DFT results

1. SnSi3 in Pmmn, No. 59: GW (G0W0@r²SCAN) calculated band gap 0.87 eV
2. TaPd6Sn in P4/mmm: r²SCAN+rVV10 calculated band gap 0.00 eV
3. InSnF5 in Immm, +0.75% biaxial strain in the (001) plane: DD-RSH-CAM calculated band gap 4.95 eV
4. Ca3ZnAl3Ga2 in P-62m, on the lattice of Ca3ZnAl3Sn2: optB88-vdW calculated band gap 0.00 eV
5. BaSrWAlO6 in F-43m: SG4 calculated band gap 0.00 eV
6. Sc2Se2Te in Immm, No. 71, with the lattice vectors of Y2Se2Te: DD-r²SCANH calculated band gap 2.25 eV
7. Ti3Ni2PdGe3 in Amm2: PBEsol calculated band gap 0.00 eV
8. CrGaNbVO8 in Cm: r2SCAN calculated band gap 2.19 eV